DFT results

Compound & Symmetry & Theory & Enthalpy of formation [eV atom⁻¹] \\
\hline
NiZnGe & Cmce, orthorhombic & r2SCAN & -0.06 \\
Sc₂Zr₂NS₃ & R3m, rhombohedral & r2SCAN & -1.95 \\
MoCoNi6 & P63/mmc & r2SCAN & 0.09 \\
BaFeF₄ & I4/mcm, tetragonal & r2SCAN+U & -3.30 \\